DFT results

| compound | space group | system | functional | remark | result |
|---|---|---|---|---|---|
| tantalum niobium sulfide TaNbS4 | P2/m | - | RPA@r2SCAN | - | enthalpy of mixing ΔH_mix from the R-3m end members TaS2 and NbS2 -4.715 meV/atom |
| Cu11Al | P-62m | (10-10) surface, 11.4 Å film | HSEsol | - | calculated bandgap energy 0.00 eV |
| intermetallic Mg3ZnIn2 | P4/mmm | (110) surface plane, 8.9 Å thick film | DFT-PBEsol | - | surface formation energy 0.72 J m⁻² |
| potassium copper vanadium sulfide K2CuVS4 | Fddd | - | DFT-HSE06 | - | unit-cell parameter a 5.438 Å; b-axis length 13.09 Å; c-axis lattice parameter 22.87 Å |
| HgZn2SSe2 | Imm2 | (010) surface plane, 6.1 Å thick film | HISS | doubtful: it includes the strain energy of another functional's geometry | surface formation energy 0.39 J m⁻² |
| Cd3ZnSe3Te | Pmm2 | neutral V_Zn center, vs. pure elements, 32 atoms/cell | r2SCAN+rVV10 | doubtful: it includes the strain energy of another functional's geometry | formation energy 3.07 eV |
| intermetallic Nb5WMo4 | P4/mmm | (101) surface plane, 12.5 Å thick film | rev-vdW-DF2 | - | work function Φ 3.96 eV |
| C15 ZrFe2 | Fd-3m | neutral Zr_Fe center, 24-site supercell, μ_Fe at the Fe-rich limit | DFT-r2SCAN | - | formation energy 2.07 eV |
| Ga4Al5InP4Sb6 | Cm | - | DFT-r2SCAN | - | enthalpy of formation -0.31 eV/atom |
| Ti5Hf2C2N5 | P-1 | neutral V_N center (next to 6 Ti), 28-atom simulation cell | DFT-r2SCAN | - | mean outward displacement of first-shell atoms from the defect site 0.101 Å; greatest distance moved by any host atom 0.123 Å |
| hafnium iron germanide HfFeGe | I4/mmm | - | SevenNet-0 (machine-learned potential) | - | enthalpy of formation -0.60 eV/atom |
| indium gallium telluride InGa2Te3 | - | neutral Ga_Te center (site 6 of 6) in a sheet, 36-atom simulation cell | DFT (LDA) | doubtful | work function Φ 4.88 eV |
| bismuth gallium selenide BiGaSe3 | P2_1/m | (001) surface plane, 20.0 Å thick film | DFT-PBEsol | - | electron affinity 3.87 eV |
| LaCoBC | P4/nmm | neutral C_i center, vs. pure elements, 32 atoms/cell | PET-OMat-S (machine-learned potential) | - | formation energy -0.11 eV |
| CuPS | Pnma | (010) surface plane, 8.8 Å thick film | DFT-PBEsol | - | work function Φ 5.04 eV |
| beryllium cadmium zinc sulfide Be2Cd2Zn3S7 | Cm | Cu_Cd center (site 2 of 2), site fraction 1/6 | r2SCAN+rVV10 | - | net spin magnetic moment per cell 0.985 μB; largest atomic spin magnetic moment 0.390 μB |